Computed values

Li15N8H9 in Pc / r2SCAN shifted to the HSE06 gap / direct-transition absorption onset at α = 1 × 10⁴ cm⁻¹: 4.02 eV / calculated energy difference ΔE (absorption onset minus band gap): 0.12 eV / direct-transition absorption onset at α = 10 × 10⁴ cm⁻¹: 4.69 eV / coefficient of direct absorption for 589 nm light: 0.00 per μm / ideal solar cell efficiency η (thickness L = 0.5 μm, direct absorption): 0.0 %
Ca2YNpO6 in R3 / r2SCAN shifted to the HSE06 gap / direct-transition absorption onset at α = 1 × 10⁴ cm⁻¹: 3.25 eV / calculated energy difference ΔE (absorption onset minus band gap): 0.09 eV / direct-transition absorption onset at α = 10 × 10⁴ cm⁻¹: 5.43 eV / coefficient of direct absorption for 589 nm light: 0.00 per μm / ideal solar cell efficiency η (thickness L = 0.5 μm, direct absorption): 1.9 %
Cr2GeO4F2 in Pnma / r2SCAN+U shifted to the HSE06 gap / direct-transition absorption onset at α = 1 × 10⁴ cm⁻¹: 5.15 eV / calculated energy difference ΔE (absorption onset minus band gap): 0.09 eV / direct-transition absorption onset at α = 10 × 10⁴ cm⁻¹: 5.55 eV / coefficient of direct absorption for 589 nm light: 0.00 per μm / ideal solar cell efficiency η (thickness L = 0.5 μm, direct absorption): 0.0 %
Ca2Rb2O3 in P21/c / r2SCAN shifted to the HSE06 gap / direct-transition absorption onset at α = 1 × 10⁴ cm⁻¹: 4.36 eV / calculated energy difference ΔE (absorption onset minus band gap): 0.48 eV / direct-transition absorption onset at α = 10 × 10⁴ cm⁻¹: 5.21 eV / coefficient of direct absorption for 589 nm light: 0.00 per μm / ideal solar cell efficiency η (thickness L = 0.5 μm, direct absorption): 0.0 %
C13H19NO3 in P21 / r2SCAN+rVV10 shifted to the HSE06 gap / direct-transition absorption onset at α = 1 × 10⁴ cm⁻¹: 4.67 eV / calculated energy difference ΔE (absorption onset minus band gap): 0.15 eV / direct-transition absorption onset at α = 10 × 10⁴ cm⁻¹: 5.08 eV / coefficient of direct absorption for 589 nm light: 0.00 per μm / ideal solar cell efficiency η (thickness L = 0.5 μm, direct absorption): 0.0 %
RuCa3LiO6 in R-3c / r2SCAN shifted to the HSE06 gap / direct-transition absorption onset at α = 1 × 10⁴ cm⁻¹: 2.85 eV / calculated energy difference ΔE (absorption onset minus band gap): 0.00 eV / direct-transition absorption onset at α = 10 × 10⁴ cm⁻¹: 2.97 eV / coefficient of direct absorption for 589 nm light: 0.00 per μm / ideal solar cell efficiency η (thickness L = 0.5 μm, direct absorption): 5.6 %
C4H4N6 in Fdd2 / r2SCAN+rVV10 shifted to the HSE06 gap / direct-transition absorption onset at α = 1 × 10⁴ cm⁻¹: 5.63 eV / calculated energy difference ΔE (absorption onset minus band gap): 0.00 eV / direct-transition absorption onset at α = 10 × 10⁴ cm⁻¹: 5.67 eV / coefficient of direct absorption for 589 nm light: 0.00 per μm / ideal solar cell efficiency η (thickness L = 0.5 μm, direct absorption): 0.0 %
SnLaCsBr6 in P312 / r2SCAN+rVV10 shifted to the HSE06 gap / direct-transition absorption onset at α = 1 × 10⁴ cm⁻¹: 4.11 eV / calculated energy difference ΔE (absorption onset minus band gap): 0.01 eV / direct-transition absorption onset at α = 10 × 10⁴ cm⁻¹: 4.25 eV / coefficient of direct absorption for 589 nm light: 0.00 per μm / ideal solar cell efficiency η (thickness L = 0.5 μm, direct absorption): 0.0 %
CdAg3Na3Br8 in R-3m / r2SCAN+rVV10 shifted to the HSE06 gap / direct-transition absorption onset at α = 1 × 10⁴ cm⁻¹: 4.52 eV / calculated energy difference ΔE (absorption onset minus band gap): 0.94 eV / direct-transition absorption onset at α = 10 × 10⁴ cm⁻¹: 5.27 eV / coefficient of direct absorption for 589 nm light: 0.00 per μm / ideal solar cell efficiency η (thickness L = 0.5 μm, direct absorption): 0.1 %
C2H5Cd2N5O8S2 in P-1 / r2SCAN+rVV10 shifted to the HSE06 gap / direct-transition absorption onset at α = 1 × 10⁴ cm⁻¹: 5.71 eV / calculated energy difference ΔE (absorption onset minus band gap): 1.54 eV / direct-transition absorption onset at α = 10 × 10⁴ cm⁻¹: 5.91 eV / coefficient of direct absorption for 589 nm light: 0.00 per μm / ideal solar cell efficiency η (thickness L = 0.5 μm, direct absorption): 0.0 %
Y2Si3O3N4 melilite / r2SCAN shifted to the HSE06 gap / direct-transition absorption onset at α = 1 × 10⁴ cm⁻¹: 4.83 eV / calculated energy difference ΔE (absorption onset minus band gap): 0.74 eV / direct-transition absorption onset at α = 10 × 10⁴ cm⁻¹: 5.37 eV / coefficient of direct absorption for 589 nm light: 0.00 per μm / ideal solar cell efficiency η (thickness L = 0.5 μm, direct absorption): 0.0 %
Na4FeH6 in P4/mnc / r2SCAN shifted to the HSE06 gap / direct-transition absorption onset at α = 1 × 10⁴ cm⁻¹: 3.63 eV / calculated energy difference ΔE (absorption onset minus band gap): 0.30 eV / direct-transition absorption onset at α = 10 × 10⁴ cm⁻¹: 5.43 eV / coefficient of direct absorption for 589 nm light: 0.00 per μm / ideal solar cell efficiency η (thickness L = 0.5 μm, direct absorption): 0.9 %
C9H10BF4NO2 in P-1 / r2SCAN+rVV10 shifted to the HSE06 gap / direct-transition absorption onset at α = 1 × 10⁴ cm⁻¹: 3.73 eV / calculated energy difference ΔE (absorption onset minus band gap): 0.08 eV / direct-transition absorption onset at α = 10 × 10⁴ cm⁻¹: 3.73 eV / coefficient of direct absorption for 589 nm light: 0.00 per μm / ideal solar cell efficiency η (thickness L = 0.5 μm, direct absorption): 0.5 %
YLaO2Br2 in P4mm / r2SCAN+rVV10 shifted to the HSE06 gap / direct-transition absorption onset at α = 1 × 10⁴ cm⁻¹: 5.74 eV / calculated energy difference ΔE (absorption onset minus band gap): 0.39 eV / direct-transition absorption onset at α = 10 × 10⁴ cm⁻¹: 6.36 eV / coefficient of direct absorption for 589 nm light: 0.00 per μm / ideal solar cell efficiency η (thickness L = 0.5 μm, direct absorption): 0.0 %
PuH2Br in R-3m / r2SCAN+rVV10 shifted to the HSE06 gap / direct-transition absorption onset at α = 1 × 10⁴ cm⁻¹: 3.22 eV / calculated energy difference ΔE (absorption onset minus band gap): 0.07 eV / direct-transition absorption onset at α = 10 × 10⁴ cm⁻¹: 3.28 eV / coefficient of direct absorption for 589 nm light: 0.00 per μm / ideal solar cell efficiency η (thickness L = 0.5 μm, direct absorption): 2.5 %
C16H24N6O8 in P-1 / r2SCAN+rVV10 shifted to the HSE06 gap / direct-transition absorption onset at α = 1 × 10⁴ cm⁻¹: 5.16 eV / calculated energy difference ΔE (absorption onset minus band gap): 0.18 eV / direct-transition absorption onset at α = 10 × 10⁴ cm⁻¹: 5.36 eV / coefficient of direct absorption for 589 nm light: 0.00 per μm / ideal solar cell efficiency η (thickness L = 0.5 μm, direct absorption): 0.0 %
GdKCs2F6 in I4/m / r2SCAN shifted to the HSE06 gap / direct-transition absorption onset at α = 1 × 10⁴ cm⁻¹: 8.90 eV / calculated energy difference ΔE (absorption onset minus band gap): 0.57 eV / direct-transition absorption onset at α = 10 × 10⁴ cm⁻¹: 9.73 eV / coefficient of direct absorption for 589 nm light: 0.00 per μm / ideal solar cell efficiency η (thickness L = 0.5 μm, direct absorption): 0.0 %
SrNa4Ge2Se6 in C2 / r2SCAN+rVV10 shifted to the HSE06 gap / direct-transition absorption onset at α = 1 × 10⁴ cm⁻¹: 3.29 eV / calculated energy difference ΔE (absorption onset minus band gap): 0.21 eV / direct-transition absorption onset at α = 10 × 10⁴ cm⁻¹: 3.38 eV / coefficient of direct absorption for 589 nm light: 0.00 per μm / ideal solar cell efficiency η (thickness L = 0.5 μm, direct absorption): 2.2 %
C12H14O4S in P21 / r2SCAN+rVV10 shifted to the HSE06 gap / direct-transition absorption onset at α = 1 × 10⁴ cm⁻¹: 4.82 eV / calculated energy difference ΔE (absorption onset minus band gap): 0.06 eV / direct-transition absorption onset at α = 10 × 10⁴ cm⁻¹: 4.93 eV / coefficient of direct absorption for 589 nm light: 0.00 per μm / ideal solar cell efficiency η (thickness L = 0.5 μm, direct absorption): 0.0 %
Zn2AlO2N in Cmc21 / r2SCAN shifted to the HSE06 gap / direct-transition absorption onset at α = 1 × 10⁴ cm⁻¹: 3.36 eV / calculated energy difference ΔE (absorption onset minus band gap): 0.05 eV / direct-transition absorption onset at α = 10 × 10⁴ cm⁻¹: 4.19 eV / coefficient of direct absorption for 589 nm light: 0.00 per μm / ideal solar cell efficiency η (thickness L = 0.5 μm, direct absorption): 1.9 %
LaCu2CmO4 in P-3m1 / r2SCAN shifted to the HSE06 gap / direct-transition absorption onset at α = 1 × 10⁴ cm⁻¹: 3.88 eV / calculated energy difference ΔE (absorption onset minus band gap): 0.08 eV / direct-transition absorption onset at α = 10 × 10⁴ cm⁻¹: 4.20 eV / coefficient of direct absorption for 589 nm light: 0.00 per μm / ideal solar cell efficiency η (thickness L = 0.5 μm, direct absorption): 0.1 %
CoCuNaF5 in P-1 / r2SCAN+U shifted to the HSE06 gap / direct-transition absorption onset at α = 1 × 10⁴ cm⁻¹: 3.99 eV / calculated energy difference ΔE (absorption onset minus band gap): 0.81 eV / direct-transition absorption onset at α = 10 × 10⁴ cm⁻¹: 4.11 eV / coefficient of direct absorption for 589 nm light: 0.00 per μm / ideal solar cell efficiency η (thickness L = 0.5 μm, direct absorption): 0.0 %
lithium copper pyrophosphate in C2/c / r2SCAN shifted to the HSE06 gap / direct-transition absorption onset at α = 1 × 10⁴ cm⁻¹: 4.44 eV / calculated energy difference ΔE (absorption onset minus band gap): 0.04 eV / direct-transition absorption onset at α = 10 × 10⁴ cm⁻¹: 5.22 eV / coefficient of direct absorption for 589 nm light: 0.00 per μm / ideal solar cell efficiency η (thickness L = 0.5 μm, direct absorption): 0.0 %
C10H10F2N2O4 in P21 / r2SCAN+rVV10 shifted to the HSE06 gap / direct-transition absorption onset at α = 1 × 10⁴ cm⁻¹: 4.96 eV / calculated energy difference ΔE (absorption onset minus band gap): 0.04 eV / direct-transition absorption onset at α = 10 × 10⁴ cm⁻¹: 4.96 eV / coefficient of direct absorption for 589 nm light: 0.00 per μm / ideal solar cell efficiency η (thickness L = 0.5 μm, direct absorption): 0.0 %
RbIBr4 in C2/c / r2SCAN+rVV10 shifted to the HSE06 gap / direct-transition absorption onset at α = 1 × 10⁴ cm⁻¹: 2.98 eV / calculated energy difference ΔE (absorption onset minus band gap): 0.13 eV / direct-transition absorption onset at α = 10 × 10⁴ cm⁻¹: 3.30 eV / coefficient of direct absorption for 589 nm light: 0.00 per μm / ideal solar cell efficiency η (thickness L = 0.5 μm, direct absorption): 5.0 %
SmMn2O5 in Pbam / r2SCAN+U shifted to the HSE06 gap (remark: 4f levels left out) / direct-transition absorption onset at α = 1 × 10⁴ cm⁻¹: 3.36 eV / calculated energy difference ΔE (absorption onset minus band gap): 0.26 eV / direct-transition absorption onset at α = 10 × 10⁴ cm⁻¹: 3.66 eV / coefficient of direct absorption for 589 nm light: 0.00 per μm / ideal solar cell efficiency η (thickness L = 0.5 μm, direct absorption): 2.1 %
K2WO9P2 in C2/c / r2SCAN shifted to the HSE06 gap / direct-transition absorption onset at α = 1 × 10⁴ cm⁻¹: 5.54 eV / calculated energy difference ΔE (absorption onset minus band gap): 0.01 eV / direct-transition absorption onset at α = 10 × 10⁴ cm⁻¹: 5.64 eV / coefficient of direct absorption for 589 nm light: 0.00 per μm / ideal solar cell efficiency η (thickness L = 0.5 μm, direct absorption): 0.0 %
V4OF11 in P1 / r2SCAN+U shifted to the HSE06 gap / direct-transition absorption onset at α = 1 × 10⁴ cm⁻¹: 2.97 eV / calculated energy difference ΔE (absorption onset minus band gap): 0.21 eV / direct-transition absorption onset at α = 10 × 10⁴ cm⁻¹: 3.21 eV / coefficient of direct absorption for 589 nm light: 0.00 per μm / ideal solar cell efficiency η (thickness L = 0.5 μm, direct absorption): 5.2 %
C3H5N13O2 in C2/c / r2SCAN+rVV10 shifted to the HSE06 gap / direct-transition absorption onset at α = 1 × 10⁴ cm⁻¹: 4.58 eV / calculated energy difference ΔE (absorption onset minus band gap): 0.00 eV / direct-transition absorption onset at α = 10 × 10⁴ cm⁻¹: 4.68 eV / coefficient of direct absorption for 589 nm light: 0.00 per μm / ideal solar cell efficiency η (thickness L = 0.5 μm, direct absorption): 0.0 %
TiMnCa2O6 in I4/m / r2SCAN+U shifted to the HSE06 gap / direct-transition absorption onset at α = 1 × 10⁴ cm⁻¹: 3.19 eV / calculated energy difference ΔE (absorption onset minus band gap): 0.26 eV / direct-transition absorption onset at α = 10 × 10⁴ cm⁻¹: 3.47 eV / coefficient of direct absorption for 589 nm light: 0.00 per μm / ideal solar cell efficiency η (thickness L = 0.5 μm, direct absorption): 2.8 %
CaTlO2Br in P21/m / r2SCAN shifted to the HSE06 gap / direct-transition absorption onset at α = 1 × 10⁴ cm⁻¹: 3.35 eV / calculated energy difference ΔE (absorption onset minus band gap): 0.54 eV / direct-transition absorption onset at α = 10 × 10⁴ cm⁻¹: 3.81 eV / coefficient of direct absorption for 589 nm light: 0.00 per μm / ideal solar cell efficiency η (thickness L = 0.5 μm, direct absorption): 1.6 %
C4H12CuN8 in P-1 / r2SCAN+rVV10 shifted to the HSE06 gap / direct-transition absorption onset at α = 1 × 10⁴ cm⁻¹: 3.03 eV / calculated energy difference ΔE (absorption onset minus band gap): 0.00 eV / direct-transition absorption onset at α = 10 × 10⁴ cm⁻¹: 4.21 eV / coefficient of direct absorption for 589 nm light: 0.00 per μm / ideal solar cell efficiency η (thickness L = 0.5 μm, direct absorption): 3.5 %